First-principles data

Within DFT (r2SCAN), Y3NiPt2 in P2_1/m is found to have an elastic constant C46 of 1.4 GPa.